hexagonal WS$_2$(0001)/cubic SrF$_2$(111) interface by r²SCAN+rVV10 with HSE06 band edges => valence band offset of the film with respect to the substrate 4.24 eV, conduction band offset of the film with respect to the substrate -3.32 eV
cubic AlP(110)/cubic GaP(110) interface by r²SCAN+rVV10 with HSE06 band edges => valence band offset of the film with respect to the substrate -0.66 eV [measured: the interface of AlP with GaP (zincblende): valence band offset 0.55 eV (GaP's edge is the higher)]
cubic ZnGa$_2$O$_4$(111)/trigonal BaZnO$_2$(0001) interface by r²SCAN+rVV10 with HSE06 band edges => valence band offset of the film with respect to the substrate -0.74 eV, conduction band offset of the film with respect to the substrate -0.30 eV
cubic CdSe(110)/tetragonal AlInAs$_2$(100) [zincblende (110)] interface, lattice match 3 by HSE06 (remark: this method missed its lab check) => valence band offset of the film with respect to the substrate -0.79 eV, conduction band offset of the film with respect to the substrate -0.82 eV
monoclinic Nb$_2$O$_5$(100)/orthorhombic MgTi$_2$O$_5$(001) interface by r²SCAN+rVV10 with HSE06 band edges => valence band offset of the film with respect to the substrate -0.24 eV, conduction band offset of the film with respect to the substrate -0.58 eV
rhombohedral B$_6$P(0001)/cubic ZrO$_2$(111) interface by r²SCAN+rVV10 with HSE06 band edges => valence band offset of the film with respect to the substrate 1.50 eV, conduction band offset of the film with respect to the substrate -0.29 eV
tetragonal CdZnTe$_2$(100) [zincblende (110)]/wurtz-stannite AgCd$_2$GaS$_4$(100) interface by r²SCAN+rVV10 with HSE06 band edges => valence band offset of the film with respect to the substrate 0.98 eV, conduction band offset of the film with respect to the substrate 0.28 eV
SiO$_2$(001) (P4$_1$2$_1$2)/rhombohedral NaHoS$_2$(10-14) interface by r²SCAN+rVV10 with HSE06 band edges (remark: 4f levels left out) => valence band offset of the film with respect to the substrate -2.70 eV, conduction band offset of the film with respect to the substrate 1.75 eV
Pna21 ZnSiN2(010) on Pna21 CdP2(100) by r²SCAN+rVV10 with HSE06 band edges => valence band offset of the film with respect to the substrate -1.16 eV, conduction band offset of the film with respect to the substrate 1.60 eV
tetragonal PbClF(001)/trigonal Ge$_2$As$_2$Te$_5$(0001) interface by r²SCAN+rVV10 with HSE06 band edges => valence band offset of the film with respect to the substrate -3.25 eV
cubic RuS$_2$(100)/trigonal La$_2$O$_2$S(01-11) interface by r²SCAN+rVV10 with HSE06 band edges => valence band offset of the film with respect to the substrate 0.51 eV, conduction band offset of the film with respect to the substrate -1.82 eV
cubic K$_2$O(110)/hexagonal InGaO$_3$(10-12) interface by r²SCAN+rVV10 with HSE06 band edges => valence band offset of the film with respect to the substrate 2.72 eV, conduction band offset of the film with respect to the substrate 2.64 eV
Cmcm Al2TiO5(010) on Pca21 HfO2(110) by r²SCAN+rVV10 with HSE06 band edges => valence band offset of the film with respect to the substrate 0.17 eV, conduction band offset of the film with respect to the substrate -1.15 eV
tetragonal InGaP$_2$(001) [zincblende (100)]/cubic ZnSe(100) interface, lattice match 2 by HSE06 (remark: not checked against measurements) => valence band offset of the film with respect to the substrate 0.14 eV, conduction band offset of the film with respect to the substrate -0.41 eV
orthorhombic LaAsTe(001)/mullite-type Bi$_2$Al$_4$O$_9$(001) interface by r²SCAN+rVV10 with HSE06 band edges => valence band offset of the film with respect to the substrate 2.26 eV, conduction band offset of the film with respect to the substrate -1.14 eV
cubic ZnSe(110)/tetragonal ZnSiAs$_2$(110) interface by r²SCAN+rVV10 (remark: not checked against measurements) => valence band offset of the film with respect to the substrate -0.79 eV, conduction band offset of the film with respect to the substrate -0.35 eV